Simulation summary

* SH,H-co-terminated Ge(100)-(2×1), one SH and one H per dimer, with same-side placement of every SH in the row, etch step (*Ge)2(*GeH)Ge(SH) + HF(g) → (*Ge)(*GeH)GeF(SH) + *GeH (HF breaking the Ge-Ge back bond), at a site where one Ge atom starts bonded to S at 2.26, Ge at 2.45, Ge at 2.46, Ge at 2.50 Å, 1.28 nm² cell: r2SCAN+rVV10 length of the new Ge-F bond in the product 1.77 Å, length of the new Ge-H bond in the product 1.53 Å